r2SCAN meta-GGA run on V3ZnC2 [P63/mmc] finished: density of states within about 0.4 eV of the Fermi level = 0.538 states/eV per atom